Mg4ZnSe5 in R-3m by SevenNet-l3i5 (machine-learned potential) -> V/N 20.6 Å³/atom
orthorhombic CdPb₂SnTe₄ in Cmmm, #65 by DFT-PBEsol -> lowest optical phonon frequency at Γ (imaginary shown as negative) 22.61 cm^-1, R(589 nm) 68.98 %, real part of the complex refractive index at 589 nm 4.838, extinction coefficient k at 589 nm 5.321, real part of the complex refractive index at 193 nm 1.270, extinction coefficient k at 193 nm 1.901